First-principles data

| compound | space group | theory | result |
|---|---|---|---|
| ZrPt₂Se₆ (zirconium platinum selenide) | P3̄m1 | rVV10 | wavenumber of the lowest-lying optical phonon at the Brillouin zone centre (negative if imaginary) 25.58 cm-1 |
| Ru₂RhAl₃ intermetallic | Cmmm | WC | density of states N(E) averaged over approximately EF ± 0.2 eV 0.664 states/eV per atom |